{"formula": "CoPtNi", "sg": "Imm2", "case": "(010) surface, 5.4 Å film", "xc": "vdW-DF-cx", "remark": "doubtful", "workfunction [eV]": 4.83}
{"formula": "rutile TiO2", "sg": "P42/mnm", "case": "(100) surface, 11.5 Å film", "xc": "PBE", "EA [eV]": 5.50, "lab value": "TiO2 (rutile, P42/mnm): electron affinity = 3.9 eV (approximate)"}